First-principles data

Compound & System & Functional & Remark & Result \\
\hline
gaseous MoOCl2 & name: dichlorooxomolybdenum & binary-encounter-Bethe (BEB) theory on G0W0 levels//ωB97X-D3(BJ) & not checked against measurements & peak total electron-impact ionization cross section 12.8 Å²; electron energy at the peak of the ionization cross section 74 eV \\
gaseous RhCp(C2Me2)(CO) & name: (2-butyne)(carbonyl)(cyclopentadienyl)rhodium & binary-encounter-Bethe (BEB) theory on G0W0 levels//ωB97X-D3(BJ) & not checked against measurements & peak total electron-impact ionization cross section 33.3 Å²; electron energy at the peak of the ionization cross section 74 eV \\
gaseous IrF(CO)3 & name: tricarbonylfluoroiridium & binary-encounter-Bethe (BEB) theory on G0W0 levels//ωB97X-D3(BJ) & not checked against measurements & peak total electron-impact ionization cross section 16.1 Å²; electron energy at the peak of the ionization cross section 90 eV \\
gaseous Hf(SiCl3)Cl3 & name: trichloro(trichlorosilyl)hafnium & binary-encounter-Bethe (BEB) theory on G0W0 levels//ωB97X-D3(BJ) & not checked against measurements & peak total electron-impact ionization cross section 26.8 Å²; electron energy at the peak of the ionization cross section 68 eV \\
gaseous BClBr2 & name: dibromochloroborane & binary-encounter-Bethe (BEB) theory on Hartree-Fock orbitals with an ωB97M-V threshold & this method missed its lab check & peak total electron-impact ionization cross section 12.0 Å² \\
gaseous C2H5Cl & name: chloroethane & binary-encounter-Bethe (BEB) theory on G0W0 levels//ωB97X-D3(BJ) & this method missed its lab check & peak total electron-impact ionization cross section 9.40 Å² \\
gaseous Co(OAc)3 & name: tris(acetato)cobalt & binary-encounter-Bethe (BEB) theory on G0W0 levels//ωB97X-D3(BJ) & not checked against measurements & peak total electron-impact ionization cross section 26.8 Å²; electron energy at the peak of the ionization cross section 93 eV \\
gaseous Co(CO)2(NO)(PMe3) & name: dicarbonyl(nitrosyl)(trimethylphosphine)cobalt & binary-encounter-Bethe (BEB) theory on G0W0 levels//ωB97X-D3(BJ) & not checked against measurements; spin-contaminated & peak total electron-impact ionization cross section 26.3 Å²; electron energy at the peak of the ionization cross section 86 eV \\
gaseous AlMe2Cl & name: chlorodimethylaluminium (DMAC) & binary-encounter-Bethe (BEB) theory on G0W0 levels//ωB97X-D3(BJ) & this method missed its lab check & peak total electron-impact ionization cross section 13.0 Å² \\
gaseous La(NCO)3 & name: tris(isocyanato)lanthanum & binary-encounter-Bethe (BEB) theory on G0W0 levels//ωB97X-D3(BJ) & not checked against measurements & peak total electron-impact ionization cross section 19.2 Å²; electron energy at the peak of the ionization cross section 87 eV \\
gaseous Si(OH)(OEt)3 & name: triethoxy(hydroxy)silane & binary-encounter-Bethe (BEB) theory on Hartree-Fock orbitals with an ωB97M-V threshold & this method missed its lab check & peak total electron-impact ionization cross section 23.8 Å² \\
gaseous ZnMe2(thf) & name: dimethyl(tetrahydrofuran)zinc & binary-encounter-Bethe (BEB) theory on Hartree-Fock orbitals with an ωB97M-V threshold & this method missed its lab check & peak total electron-impact ionization cross section 20.0 Å² \\
gaseous Sb(OEt)2 & name: diethoxoantimony & binary-encounter-Bethe (BEB) theory on Hartree-Fock orbitals with an ωB97M-V threshold & this method missed its lab check & peak total electron-impact ionization cross section 17.5 Å² \\
gaseous Sc(SMe)3 & name: tris(methanethiolato)scandium & binary-encounter-Bethe (BEB) theory on Hartree-Fock orbitals with an ωB97M-V threshold & not checked against measurements & peak total electron-impact ionization cross section 23.8 Å²; electron energy at the peak of the ionization cross section 64 eV \\
gaseous TiCl3(NC4H8) & name: trichloro(pyrrolidino)titanium & binary-encounter-Bethe (BEB) theory on G0W0 levels//ωB97X-D3(BJ) & not checked against measurements & peak total electron-impact ionization cross section 26.6 Å²; electron energy at the peak of the ionization cross section 72 eV \\
gaseous GaCl2(PH3) & name: dichloro(phosphine)gallium & binary-encounter-Bethe (BEB) theory on Hartree-Fock orbitals with an ωB97M-V threshold & this method missed its lab check & peak total electron-impact ionization cross section 13.9 Å² \\